HSE06 on r2SCAN+rVV10 cells predicts that amorphous Al2O3 (remark: a learned potential made the glass) has a calculated band gap including tail states of 5.53 eV.